{"formula": "a-InGaZnO4 (cooling rate 270 K/ps)", "case": "O atom (bonded to 1 In, 1 Ga and 2 Zn; 3.06 Å from the defect) at an O vacancy holding one H (charge +1; as H on metal; the missing O was bonded to 1 In and 2 Zn; nearest metals Zn at 1.8 Å, In at 2.2 Å, Zn at 2.3 Å, In at 2.8 Å and Ga at 3.1 Å)", "xc": "LAK on r2SCAN geometries", "remark": "such values missed their lab check; a learned potential made the glass; includes a lasting rearrangement of the glass", "quadrupole coupling C_Q of ¹⁷O [MHz]": 1.90}